Simulation summary

AlN, S replacing N paired with Sc replacing Al, charge 0, spin 1/2, about Cs symmetry, nucleus: N with 3 Al at 1.83 to 1.85 Å and 1 Sc at 2.14 Å, 2.14 Å from the atom with the most spin | r2SCAN on HSE06 geometries | ¹⁴N quadrupole coupling constant e²qQ/h: -0.78 MHz | atomic spin population (Voronoi partitioning): 0.033 electrons
bare (0001)-oriented β-Si3N4 surface, C atom (bonded to H and 2 C, and to N of the surface) of intact adsorbed Ru(EtCp)2, adsorbed at an areal density of 0.67/nm² | HSE06 ΔSCF on r2SCAN+rVV10 geometries (remark: its lab check passed, but had no case like this; the surface is metastable, as it has a lower form; partly dissociated, with a bond stretched by over 18%) | C 1s binding energy (referenced to the vacuum level of the adsorbate-free surface, calibrated to one measured line): 291.35 eV
RuSi [Pm-3m], Cd replacing Si, chemical potentials bounded by the elemental phases or spontaneous vacancy formation, competing compounds not considered | DFT (r2SCAN) (remark: not checked against measurements; may not be converged with the cell's size) | Cd impurity formation energy in the Ru-rich limit, referenced to bulk Cd: 1.67 eV | Cd impurity formation energy in the Si-rich limit, referenced to bulk Cd: 1.94 eV
TiSi2 [Fddd], randomly placed Ta atoms on Ti sites, 6.2 per 100 lattice sites, or 19% of the Ti sites | DFT-PBEsol | N(E_F): 0.29 states/(eV atom)
an O dangling bond (backed by one Si) near the interface of SiO2 on Si(001) (model 3), 5.3 Å into the amorphous SiO2 from interface 1, total charge 0, reaction: O-H + H′2 → O-H′ + HH′ | DFT (r2SCAN) (remark: one path at one site in one model; the products have a lower arrangement; only H's modes are counted; the same calculation in HSE06 missed its lab check) | ZPE correction to the forward barrier (H): -0.061 eV | zero-point energy correction to the forward activation energy, with deuterium: -0.043 eV | ZPE(transition state) − ZPE(final state) for hydrogen: -0.033 eV | ZPVE correction to the reverse reaction barrier with D: -0.023 eV | zero-point energy correction to the reaction energy, with hydrogen: -0.028 eV | ZPE correction to the reaction energy (D): -0.020 eV
MgO, Ge replacing Mg, net spin moment: 0 μB for charge +2, 1 μB for charge +1 | hybrid DFT (HSE06) (remark: one charge is never the lowest (negative U); such values missed their lab check) | reorganisation energy λ for q = +2, starting at the q = +1 equilibrium geometry: 2.07 eV | HR factor, q = +2, starting at the q = +1 geometry: 27 | effective vibrational quantum ħΩ at charge +2 along the generalized coordinate Q between charge states +2 and +1: 75 meV | effective vibrational quantum ħΩ at charge +1 along the generalized coordinate Q between charge states +2 and +1: 68 meV | PL band width W(0 K) for hole capture by the +1 state: 0.87 eV
bare Ge(100), with buckled dimers (p(2×2)), surface Ge atom (bonded to 3 Ge, and to Zr of the adsorbate; 0.3 Å below the adsorbate-free surface's top heavy atom) beside the adsorbed product of the step Zr(NMe2)4 → Zr(NMe2)3* + NMe2*, coverage 0.78 per nm² | PBEsol ΔSCF on r2SCAN+rVV10 geometries (remark: its lab check passed, but had no case like this; a 3p hole stands in for the 3d one; the product may have lower forms) | Ge 3d5/2 binding energy (referenced to the vacuum level of the adsorbate-free surface, calibrated to one measured line): 33.55 eV | Ge 3d5/2 CLS relative to the substrate component: -0.27 eV
Q³ α-cristobalite SiO2(101) surface (4.9 SiOH nm⁻²), loss peak (mostly the symmetric C-H stretch of CH3 bonded to Si) in the infrared difference spectrum (after less before, reacting groups only, field normal to the surface, 20 cm-1 line width) of the step O-SiMe3* + AlMe3 → O-AlMe2* + SiMe4 (earlier: SiMe3(NMe2) binds at O-H and loses NMe2 as HNMe2), cell area 1.6 nm² | r2SCAN+rVV10 (remark: such values missed their lab check in r2SCAN+rVV10; the product may have lower forms) | harmonic frequency ω: 3010 cm-1
first transition state in the aqueous cleavage of the Zn-O bond of Zn(OH)(H2O)2-OZn(OH)(H2O)2 (a cluster model of an oxide of In, Ga, Zn or Sn, such as IGZO or ITO) by HBr, 3 further explicit waters, etchant at 1 mol/L, its parts already together, a path on which the metal first binds the new group; at this point: Zn-Br forms | ωB97M-V/SMD//B3LYP-D4 | WBI(Zn–O_leaving): 0.19 | IAO atomic charge at the Zn centre: 1.54 e | IAO partial charge of the leaving oxygen atom: -1.16 e | bond order (Wiberg) of the nascent Zn–Br bond: 0.07
H-covered InN(0001), reaction B(C2H5)3(g) + H* → B(C2H5)2* + C2H6(g) (exchange with a surface group; the molecule's C atom bonds to the surface group's H atom, and the rest of the molecule stays on the surface) at a surface In atom, H on three top atoms in four, 1.30 nm² cell | RPBE//r2SCAN+rVV10 (remark: not checked against measurements) | activation barrier relative to the adsorbed state: 0.90 eV | energy of the transition state above the separated reactants: 1.41 eV | reverse barrier from the adsorbed products: 1.14 eV | effective energy barrier including the desorption step (largest climb from any state to any later state): 1.41 eV
reaction Ni(iPr-dad)2(g) + Al(CH3)3(g) + 3/2 H2(g) → NiAl(s) + 2 iPr-dad(g) + 3 CH4(g), iPr-dad: 1,4-diisopropyl-1,4-diazabutadiene | ωB97M-V with measured sublimation enthalpies and rev-vdW-DF2's formation energy of the solid (remark: this method missed its lab check) | reaction enthalpy ΔH at T = 298 K: -2.83 eV
clean a-HfO2 slab, O atom (in C2H3O2; bonded to C, and to Hf of the surface) of reacted acetic acid (split into C2H3O2 (on Hf) and H (on O)), adsorbed at an areal density of 0.84/nm² | r2SCAN ΔSCF on r2SCAN+rVV10 geometries (remark: not checked against measurements; one small patch, and a learned potential made the glass; other products may be lower) | O 1s core-electron binding energy shift (ΔCEBE) relative to O bound to C in an isolated AcOH molecule: -1.08 eV | O 1s CLS in the initial-state approximation, relative to O bonded to C in isolated AcOH molecules: 0.86 eV | final-state relaxation contribution to the O 1s chemical shift from oxygen bonded to carbon in the free AcOH molecule: -1.94 eV
amorphous Ga-Zn mixed oxide with a molar Ga-to-Zn ratio of 1:5, Zn atom (bonded to 4 O; 2.69 Å from the defect) at an O vacancy holding one H (charge +1; as H on metal; the missing O was bonded to 5 Zn; nearest metals Zn at 1.9 Å, Zn at 2.3 Å, Zn at 2.3 Å, Zn at 2.4 Å and Zn at 2.7 Å) | HSE06 on r2SCAN geometries (remark: such values missed their lab check; a learned potential made the glass) | ⁶⁷Zn quadrupolar coupling constant C_Q: 37.4 MHz
adsorbate-free Cu (111) facet, O atom (bonded to H and C, and to Cu of the surface) of intact adsorbed tBuOH, adsorbed at an areal density of 1.14/nm² | RPBE ΔSCF on r2SCAN+rVV10 geometries (remark: its lab check passed, but had no case like this) | O 1s core-level binding energy (CLBE, Fermi-level reference, aligned to one measured peak): 532.68 eV
one F atom on suspended graphene containing a double vacancy with its 4 rim C atoms replaced by O | rev-vdW-DF2 on r2SCAN+rVV10 geometries (remark: r2SCAN+rVV10 missed the one such barrier measured; partly strain, at r2SCAN+rVV10's lattice constant) | energy of the membrane-crossing transition state relative to the separated atom and sheet: 0.94 eV | relative energy at the transition state for passing through the sheet (reference ½ F2): 2.12 eV | transmission transition-state energy referenced to the adsorbed atom on the undefected layer: 2.83 eV
scission of surface-bound Mo(PF2)(PF3)3 into surface-bound Mo(PF2)(PF3)2 and PF3 on Mo(110) | r2SCAN+rVV10//rev-vdW-DF2 (remark: the same calculation in rev-vdW-DF2 missed its lab check; no saddle, as the path falls straight to the products) | energy of the highest point on the proposed path relative to the adsorbed reactant: 0.28 eV